Calculated properties

Task: estimate the r2SCAN+rVV10 result for a freestanding HfO₂ membrane with (1̄11) faces and 6 cation layers, derived from the monoclinic P21/c polymorph (unpassivated, 44 Å² cell containing 2 In_Hf and 1 oxygen vacancy, dopants in the second cation layer from the surface) (remark: not checked against measurements; includes a move of the O vacancy to the surface).
Answer: energy of solution per In ion, bixbyite In₂O₃ taken up, monoclinic HfO₂ given off 0.735 eV per In and doping-induced change in the vacuum level difference (dopant-side surface minus opposite surface) -0.82 eV